First-principles data

bare Ru(0001), octylphosphonic acid adsorbed, 1.57 nm² cell by r²SCAN+rVV10 (remark: crowded by its periodic images) → shortest distance from the molecule's O to the surface's Ru 2.14 Å, elongation of the molecule's most stretched O-H bond on adsorption 3 %, net Bader charge of the adsorbed molecule -0.10 e
disordered RuO2 layer on Ru(0001), with 3.8 OH per nm² (a model of ruthenium's native oxide), butylphosphonic acid adsorbed, 1.57 nm² surface unit cell by r²SCAN+rVV10 (remark: a lower, reacted state exists; one patch of a glass that a learned potential made) → shortest distance from the molecule's O to the surface's Ru 2.06 Å, shortest distance from the molecule's H to the surface's O 1.51 Å, elongation of the molecule's most stretched O-H bond on adsorption 6 %, net Bader charge of the adsorbed molecule 0.12 e